Relaxed structures from a DFT study of the gas-phase ligand exchange Sc(Me-amd)Cp2 + AlCl3 → Sc(Me-amd)CpCl + AlCpCl2; Me-amd: N,N'-dimethylacetamidinate

They can include metastable forms and fragments. Learned potentials proposed many of the starting structures.

A free molecule (14 C, 19 H, 2 N and 1 Sc atoms, singlet), relaxed in ωB97X-D3(BJ):
36
pbc="F F F"
Sc 0.55 0.067 0.525
C -0.224 1.628 -2.459
H -1.108 2.257 -2.676
H -0.001 1.044 -3.373
H 0.625 2.309 -2.295
N -0.398 0.801 -1.293
C -1.387 -0.078 -1.196
C -2.443 -0.209 -2.266
H -2.953 0.756 -2.413
H -3.194 -0.969 -2.021
H -1.972 -0.476 -3.225
N -1.342 -0.819 -0.099
C -2.318 -1.833 0.215
H -2.057 -2.29 1.181
H -3.342 -1.428 0.317
H -2.35 -2.65 -0.531
C 2.747 -0.332 -0.551
H 3.244 0.5 -1.054
C 1.837 -1.244 -1.148
H 1.5 -1.225 -2.184
C 1.416 -2.155 -0.154
H 0.7 -2.965 -0.292
C 2.059 -1.807 1.063
H 1.943 -2.317 2.02
C 2.894 -0.691 0.809
H 3.522 -0.182 1.54
C 1.309 1.891 2.002
H 2.309 2.303 1.858
C 0.968 0.806 2.85
H 1.66 0.232 3.466
C -0.425 0.59 2.743
H -0.996 -0.188 3.253
C -0.949 1.545 1.836
H -1.987 1.616 1.51
C 0.119 2.351 1.384
H 0.045 3.16 0.656

A free molecule (9 C, 1 Cl, 14 H, 2 N and 1 Sc atoms, singlet), relaxed in ωB97X-D3(BJ):
27
pbc="F F F"
Sc 1.221 -0.021 -0.101
C -1.013 -2.609 -0.234
H -0.286 -3.227 0.312
H -1.176 -3.089 -1.215
H -1.962 -2.643 0.33
N -0.486 -1.268 -0.353
C -1.148 -0.278 -0.946
C -2.515 -0.426 -1.563
H -3.212 0.29 -1.103
H -2.918 -1.438 -1.448
H -2.461 -0.186 -2.636
N -0.498 0.885 -0.962
C -1.058 2.062 -1.583
H -2.019 2.364 -1.128
H -0.358 2.901 -1.46
H -1.224 1.93 -2.668
C 1.326 1.61 1.725
H 0.857 2.584 1.58
C 2.662 1.268 1.394
H 3.407 1.929 0.949
C 2.858 -0.098 1.718
H 3.775 -0.666 1.556
C 1.642 -0.602 2.243
H 1.459 -1.626 2.571
C 0.694 0.454 2.246
H -0.346 0.38 2.564
Cl 2.779 -0.481 -1.786

The reactants' complex (1 Al, 14 C, 3 Cl, 19 H, 2 N and 1 Sc atoms, singlet), relaxed in ωB97X-D3(BJ):
40
pbc="F F F"
Sc 1.05 0.272 0.527
C -0.217 0.615 -2.267
H -0.983 1.374 -2.491
H -0.105 -0.039 -3.149
H 0.729 1.152 -2.136
N -0.521 -0.155 -1.061
C -1.746 -0.598 -0.926
C -2.827 -0.22 -1.915
H -3.079 0.849 -1.834
H -3.74 -0.805 -1.768
H -2.471 -0.398 -2.94
N -2.051 -1.42 0.101
C -3.447 -1.536 0.534
H -3.465 -1.942 1.553
H -3.943 -0.553 0.556
H -4.039 -2.22 -0.098
C 2.92 0.725 -1.004
H 2.854 1.533 -1.734
C 2.558 -0.635 -1.209
H 2.117 -1.067 -2.106
C 2.844 -1.342 -0.025
H 2.652 -2.401 0.139
C 3.38 -0.427 0.919
H 3.683 -0.665 1.94
C 3.449 0.843 0.303
H 3.826 1.758 0.757
C -0.809 1.404 1.706
H -1.757 0.874 1.791
C -0.416 2.257 0.647
H -1.019 2.517 -0.223
C 0.907 2.689 0.895
H 1.497 3.353 0.262
C 1.325 2.121 2.13
H 2.289 2.269 2.613
C 0.263 1.336 2.629
H 0.276 0.754 3.549
Al -0.857 -2.748 0.624
Cl 0.231 -3.492 -1.038
Cl 0.516 -1.782 2.046
Cl -1.878 -4.252 1.706

An intermediate (1 Al, 14 C, 3 Cl, 19 H, 2 N and 1 Sc atoms, singlet), relaxed in ωB97X-D3(BJ):
40
pbc="F F F"
Sc 0.491 0.687 -0.031
C -1.75 1.155 2.458
H -2.504 1.958 2.538
H -0.904 1.429 3.105
H -2.183 0.224 2.862
N -1.269 0.998 1.104
C -2.04 0.554 0.119
C -3.484 0.19 0.329
H -4.023 0.065 -0.618
H -3.527 -0.756 0.891
H -3.989 0.958 0.931
N -1.39 0.422 -1.036
C -2.021 -0.092 -2.23
H -1.269 -0.172 -3.029
H -2.819 0.574 -2.603
H -2.459 -1.098 -2.092
C 0.421 -2.24 -0.781
H -0.658 -2.306 -0.921
C 1.211 -3.124 0.051
H 0.902 -4.162 0.236
C 2.603 -2.736 -0.144
H 3.456 -3.216 0.338
C 2.638 -1.633 -0.966
H 3.529 -1.074 -1.256
C 1.285 -1.322 -1.367
H 0.998 -0.585 -2.126
C 1.706 2.693 0.637
H 1.785 2.906 1.704
C 2.614 1.917 -0.125
H 3.516 1.434 0.251
C 2.127 1.856 -1.455
H 2.602 1.336 -2.287
C 0.911 2.583 -1.511
H 0.274 2.707 -2.387
C 0.654 3.104 -0.217
H -0.221 3.683 0.077
Al 0.785 -2.462 1.927
Cl 1.836 -3.603 3.358
Cl 1.497 -0.382 2.078
Cl -1.33 -2.475 2.186
